[RPBE] cubic TiN [No. 225], relaxed [111] tensile loading at a fixed hydrostatic pressure of 4 GPa, with the pressurized crystal as the stress and strain reference (remark: past the first instability in r2SCAN): true tensile stress σ at ε = 32.5% = 95.2 GPa, true tensile stress σ at ε = 35% = 98.1 GPa, true tensile stress σ at ε = 37.5% = 100.4 GPa, true tensile stress σ at ε = 40% = 101.8 GPa, true tensile stress σ at ε = 42.5% = 102.3 GPa, true tensile stress σ at ε = 45% = 101.3 GPa